DFT results

We ran r²SCAN+rVV10 on a short-circuited capacitor of tetragonal P4mm BaTiO3(001) with Co-terminated CoAl(001) electrodes (ferroelectric thickness 17 cation layers, BaO terminal planes, CsCl-structure CoAl contacts strained to match the film, ideally abrupt interfaces, one domain) (remark: not checked against measurements) and found that its mid-film ε_⊥ (vs. bulk clamped to the film's in-plane lattice) is -0.7 % and its average out-of-plane polar cation–anion displacement in the bulk is 0.14 Å.
When a tetragonal KNbO3(001) thin film (space group P4mm) with aluminum (001) top and bottom electrodes shorted together (16 cation planes thick, ending in NbO2 below and KO above, fcc Al strained to fit the film, abrupt single-domain model, polarized toward the top interface) is calculated with r²SCAN+rVV10 (remark: not checked against measurements; an electrode reconstructed), the mid-film ε_⊥ (vs. bulk clamped to the film's in-plane lattice) is -0.4 %.
We ran r²SCAN+rVV10 on a tetragonal PbZr0.5Ti0.5O3(001) thin film (space group P4mm) with aluminum (001) top and bottom electrodes shorted together (17 cation planes thick, ending in (Zr,Ti)O2, ordered alloy, fcc Al strained to fit the film, abrupt single-domain model) (remark: not checked against measurements) and found that its mid-film ε_⊥ (vs. bulk clamped to the film's in-plane lattice) is 0.7 % and its average out-of-plane polar cation–anion displacement in the bulk is 0.42 Å.
When the short-circuited TiB2/wz-GaN/TiB2 heterostructure (Ti-terminated electrodes, all layers (0001)-oriented) (thickness = 8 cation planes, misfit strain applied to the AlB2-type TiB2 electrodes, abrupt interfaces and a single domain assumed) is calculated with r²SCAN+rVV10 (remark: not checked against measurements; the electrode is strained by up to 5.2%), the mid-film ε_⊥ (vs. bulk clamped to the film's in-plane lattice) is 0.0 %.
We ran r²SCAN+rVV10 on a tetragonal PbTiO3(001) thin film (space group P4mm) with platinum (001) top and bottom electrodes shorted together (13 cation planes thick, ending in TiO2, fcc Pt strained to fit the film, abrupt single-domain model) (remark: not checked against measurements) and found that its mid-film ε_⊥ (vs. bulk clamped to the film's in-plane lattice) is -1.0 % and its average out-of-plane polar cation–anion displacement in the bulk is 0.41 Å.
When a shorted capacitor of tetragonal (P4mm) PbZr0.5Ti0.5O3 (001) between SrO-ended SrIrO3(001) electrodes (17 cation planes thick, ending in (Zr,Ti)O2, ordered alloy, cubic perovskite SrIrO3 strained to fit the film, abrupt single-domain model) is calculated with r²SCAN+rVV10 (remark: not checked against measurements), the mid-film ε_⊥ (vs. bulk clamped to the film's in-plane lattice) is -1.4 % and the average out-of-plane polar cation–anion displacement in the bulk is 0.42 Å.
When a tetragonal BaTiO3(001) thin film (space group P4mm) with aluminum (001) top and bottom electrodes shorted together (17 cation planes thick, ending in BaO, fcc Al strained to fit the film, abrupt single-domain model) is calculated with r²SCAN+rVV10 (remark: not checked against measurements; an electrode reconstructed), the mid-film ε_⊥ (vs. bulk clamped to the film's in-plane lattice) is -0.9 %.
We ran r²SCAN+rVV10 on a wurtzite-structured Al0.67Sc0.33N(0001) thin film with hafnium (0001) top and bottom electrodes shorted together (hcp hafnium contacts strained to fit a film 8 cation layers thick, ordered alloy with the less common cation in zigzag chains, single polarization domain) (remark: not checked against measurements; an interface reacted) and found that its mid-film ε_⊥ (vs. bulk clamped to the film's in-plane lattice) is 0.3 %.
We ran r²SCAN+rVV10 on a shorted parallel-plate capacitor made of (0001)-oriented WZ Zn0.67Mg0.33O and (111)-oriented, titanium-terminated TiN electrodes (thickness: 8 cation planes, alloy ordering: zigzag chains of the minority cation, electrodes: B1 TiN strained to the film, domain state: single) (remark: not checked against measurements; the electrode is strained by up to 6.1%; an interface reacted) and found that its mid-film ε_⊥ (vs. bulk clamped to the film's in-plane lattice) is 0.5 %.